Task: estimate the r²SCAN+rVV10 result for C₁₁H₁₆N₂O₆Zn [P1].
Answer: nearest neighbours (H–O) 0.98 Å, nearest neighbours (N–H) 1.03 Å, nearest neighbours (H–C) 1.08 Å, nearest neighbours (C–O) 1.25 Å, nearest neighbours (N–C) 1.34 Å and nearest neighbours (C–C) 1.38 Å

Task: estimate the r2SCAN meta-GGA result for Ba₆MgSr [I4/mmm].
Answer: energy of formation 0.02 eV per atom

Q: What does r2SCAN meta-GGA give for ScHfNi2 [Amm2]?
A: The nearest neighbours (Ni–Ni) is 2.59 Å, the nearest neighbours (Sc–Ni) is 2.62 Å and the nearest neighbours (Hf–Ni) is 2.63 Å.

Task: estimate the r²SCAN+rVV10 result for RbPb2Br5 [I4/mcm].
Answer: bulk modulus 21 GPa